| Compound | Symmetry | System | Theory | Remark | Surface energy γ [J/m2] |
|---|---|---|---|---|---|
| Ag3Cu | #123 | (1 1 0) surface plane, 8.0 Å thin film | SevenNet-l3i5 (machine-learned potential) | - | 0.86 |
| Sr2CaAg6 | #191 | (10-10) surface plane, 21.2 Å thin film | SCAN+rVV10 | doubtful: it includes the strain energy of another functional's geometry | 0.88 |
| CaLaAsSe | #160 | (11-20) surface plane, 10.7 Å thin film | hybrid DFT (HSE06) | - | 1.01 |
| Ti3Mo3Ge2Si | #189 | (10-10) surface plane, 18.1 Å thin film | DFT-PBEsol | - | 2.29 |
| Ag2CdSiS3Se | #8 | (0 1 0) surface plane, 15.7 Å thin film | MS0 | doubtful: it includes the strain energy of another functional's geometry | 0.34 |
| CoAu5In4 | #8 | (0 1 0) surface plane, 8.8 Å thin film | DFT-PBEsol | - | 0.96 |
| La4AgAl | #123 | (1 1 0) surface plane, 5.4 Å thin film | vdW-DF-cx | doubtful: it includes the strain energy of another functional's geometry | 1.03 |
| BaCa2Au2 | #139 | (1 0 0) surface plane, 7.2 Å thin film | hybrid DFT (HSE06) | doubtful: it includes the strain energy of another functional's geometry | 0.46 |
| AgGa4Al3 | #12 | (0 1 0) surface plane, 4.3 Å thin film | HSE12s | doubtful: it includes the strain energy of another functional's geometry | 0.70 |
| CdZn2S2Te | #156 | (11-20) surface plane, 10.2 Å thin film | SG4 | doubtful: it includes the strain energy of another functional's geometry | 0.26 |
| CaPtAuAl2 | #129 | (1 0 0) surface plane, 8.6 Å thin film | optB88-vdW | doubtful: it includes the strain energy of another functional's geometry | 1.17 |
| Y5CuTe4 | #87 | (1 1 0) surface plane, 20.1 Å thin film | vdW-DF3-opt1 | doubtful: it includes the strain energy of another functional's geometry | 0.73 |
| ZrMn2B2 | #139 | (1 0 0) surface plane, 6.7 Å thin film | DFT-PBEsol | - | 3.22 |
| Co5Ag3 | #44 | (1 0 0) surface plane, 5.3 Å thin film | DFT-PBEsol | - | 1.72 |
| ZrPd6Au2 | #12 | (1 0 0) surface plane, 4.2 Å thin film | BLYP | doubtful: it includes the strain energy of another functional's geometry | 1.04 |
| Ti2NbCN2 | #107 | (1 0 0) surface plane, 7.6 Å thin film | hybrid DFT (HSE06) | doubtful: it includes the strain energy of another functional's geometry | 3.05 |
| TlHfSe2Cl | #11 | (1 0 0) surface plane, 8.2 Å thin film | WC | doubtful: it includes the strain energy of another functional's geometry | 0.13 |
| ScS | P63/mmc | (11-20) surface, 3.6 Å film | DFT (LDA) | doubtful: it includes the strain energy of another functional's geometry | 1.12 |
| Mg4IrPtSi2 | #187 | (11-20) surface plane, 10.5 Å thin film | DFT-PBEsol | - | 1.37 |
| CuAlSSe | #9 | (0 1 0) surface plane, 15.3 Å thin film | MS2 | doubtful: it includes the strain energy of another functional's geometry | 0.52 |
| BaMgCuAs2 | I-4m2 | (100) surface, 6.3 Å film | WC | doubtful: it includes the strain energy of another functional's geometry | 0.97 |
| NaFe2Sb2 | #139 | (1 0 0) surface plane, 3.5 Å thin film | DFT-PBEsol | - | 0.82 |
| Cd3Hg2S3Se2 | C2 | (100) surface, 14.1 Å film | DFT (r2SCAN) | - | 0.54 |
| Ti2FeCoSb2 | #160 | (11-20) surface plane, 4.1 Å thin film | DFT (r2SCAN) | doubtful | 1.59 |